Simulation summary

According to G0W0@ωB97X-D3(BJ)//ωB97X-D3(BJ), gaseous MgMe2 (name: dimethylmagnesium) (remark: not checked against measurements) has a binding energy of occupied level 2 (counted from the highest, with levels of like energy grouped) of 10.3 eV, a binding energy of occupied level 3 (counted from the highest, with levels of like energy grouped) of 13.2 eV and a binding energy of occupied level 4 (counted from the highest, with levels of like energy grouped) of 21.1 eV.
According to G0W0@ωB97X-D3(BJ)//ωB97X-D3(BJ), gaseous InF2(NH2) (name: amidodifluoroindium) (remark: not checked against measurements) has a binding energy of occupied level 2 (counted from the highest, with levels of like energy grouped) of 13.3 eV, a binding energy of occupied level 3 (counted from the highest, with levels of like energy grouped) of 13.7 eV, a binding energy of occupied level 4 (counted from the highest, with levels of like energy grouped) of 14.1 eV, a binding energy of occupied level 5 (counted from the highest, with levels of like energy grouped) of 14.4 eV, a binding energy of occupied level 6 (counted from the highest, with levels of like energy grouped) of 16.0 eV and a binding energy of occupied level 7 (counted from the highest, with levels of like energy grouped) of 17.2 eV.
At the G0W0@ωB97X-D3(BJ)//ωB97X-D3(BJ) level, gaseous SbH2Ph (name: dihydrido(phenyl)antimony) (remark: not checked against measurements) shows a binding energy of occupied level 2 (counted from the highest, with levels of like energy grouped) of 9.3 eV, a binding energy of occupied level 3 (counted from the highest, with levels of like energy grouped) of 11.0 eV, a binding energy of occupied level 4 (counted from the highest, with levels of like energy grouped) of 12.0 eV, a binding energy of occupied level 5 (counted from the highest, with levels of like energy grouped) of 12.3 eV, a binding energy of occupied level 6 (counted from the highest, with levels of like energy grouped) of 12.8 eV and a binding energy of occupied level 7 (counted from the highest, with levels of like energy grouped) of 13.6 eV.
At the G0W0@ωB97X-D3(BJ)//ωB97X-D3(BJ) level, gaseous Zn(allyl)Me (name: (allyl)(methyl)zinc) (remark: not checked against measurements) shows a binding energy of occupied level 2 (counted from the highest, with levels of like energy grouped) of 10.4 eV, a binding energy of occupied level 3 (counted from the highest, with levels of like energy grouped) of 12.0 eV, a binding energy of occupied level 4 (counted from the highest, with levels of like energy grouped) of 12.2 eV, a binding energy of occupied level 5 (counted from the highest, with levels of like energy grouped) of 13.0 eV, a binding energy of occupied level 6 (counted from the highest, with levels of like energy grouped) of 13.5 eV and a binding energy of occupied level 7 (counted from the highest, with levels of like energy grouped) of 13.6 eV.